DFT results

r2SCAN meta-GGA predicts that PdCu6Zn2 in C2/m has a 4d-projected electron count per Pd site in the occupied bands of 9.6, a mean energy of the filled palladium 4d states measured from the Fermi level of -3.34 eV, a 3d-projected electron count per Cu site in the occupied bands of 9.8, a mean energy of the filled copper 3d states measured from the Fermi level of -3.07 eV, a 3d-projected electron count per Zn site in the occupied bands of 10 and a mean energy of the filled zinc 3d states measured from the Fermi level of -7.63 eV.
r2SCAN meta-GGA predicts that Sr2UNpN6 in C2/m, monoclinic has a 6d-projected electron count per U site in the occupied bands of 2.2, a mean energy of the filled uranium 6d states measured from the Fermi level of -3.08 eV, a 5f-projected electron count per U site in the occupied bands of 2.8, a mean energy of the filled uranium 5f states measured from the Fermi level of -1.50 eV, a 6d-projected electron count per Np site in the occupied bands of 2.2 and a mean energy of the filled neptunium 6d states measured from the Fermi level of -3.28 eV.
r2SCAN+U predicts that CsNiTc2O8 in P-1 has a 5p-projected electron count per Cs site in the occupied bands of 6.0, a mean energy of the filled cesium 5p states measured from the Fermi level of -8.82 eV, a 3d-projected electron count per Ni site in the occupied bands of 8.2, a mean energy of the filled nickel 3d states measured from the Fermi level of -4.50 eV, a 4d-projected electron count per Tc site in the occupied bands of 4.3 and a mean energy of the filled technetium 4d states measured from the Fermi level of -7.26 eV.
r2SCAN meta-GGA predicts that MoMnCo21B6 in F-43m, cubic has a 2p-projected electron count per B site in the occupied bands of 2.9 and a mean energy of the filled boron 2p states measured from the Fermi level of -4.72 eV.